Computed values

Formula & Case & Functional & Remark & Shortest bond length N-H [Å] & Longest bond length N-H [Å] & Bond length N-Si [Å] & Hydrogen-bond length from H to its acceptor (donated to N) [Å] & Hydrogen-bond length from H to its acceptor (donated to O) [Å] \\
\hline
(0001) face of beta-Si$_{3}$N$_{4}$ bearing 6.0 NH$_{2}$ and 6.0 NH species per square nanometre & surface N atom (bonded to 3 H and Si; donating an H bond to N, donating an H bond to O; level with the adsorbate-free surface's top heavy atom) beside reacted CF3COOH (split into C2F3O2 (with no bond to the surface) and H (on N)), surface coverage 0.67 nm⁻² & r2SCAN+rVV10 & other products may be lower & 1.02 & 1.06 & 1.83 & 1.82 & 1.60 \\